Simulation summary

1. gold solute at the Σ5 (210)[001] coincidence-site-lattice symmetric tilt boundary in bcc molybdenum, Γ = 1/0.89 atoms/nm²: RPBE (remark: the same calculation in r2SCAN missed its lab check) energy change on moving the solute from a substitutional site in bulk Mo to the most stable segregation site -1.29 eV